Simulation summary

HSE06 with spin–orbit coupling run on CsH2AsO4 (Fdd2), holes (remark: The holes are so heavy that they may hop rather than move in bands, which the calculation assumes) finished: (PF/τ)_max (300 K) = 6.3 ×10¹⁰ W/(m K² s), (PF/τ)_max (600 K) = 7.0 ×10¹⁰ W/(m K² s), (PF/τ)_max (900 K) = 6.6 ×10¹⁰ W/(m K² s)
r2SCAN with spin–orbit coupling run on ErCuPb (P63mc), holes (remark: The undoped crystal's own electrons and holes change the coefficient by 10 μV/K or more up to 10²⁰ per cm³ at 300 K, up to 10²¹ at 600 K and up to 10²¹ at 900 K, and the second set's often at heavier doping and lower temperature too. Those values, of which some even have their sign reversed, hang on the overlap, and on giving electrons and holes the same relaxation time. r2SCAN can close a real gap. In the DFT code and without spin-orbit coupling, HSE06 gives these bands no gap) finished: (PF/τ)_max (300 K) = 0.17 ×10¹⁰ W/(m K² s), (PF/τ)_max (600 K) = 0.29 ×10¹⁰ W/(m K² s), (PF/τ)_max (900 K) = 0.34 ×10¹⁰ W/(m K² s)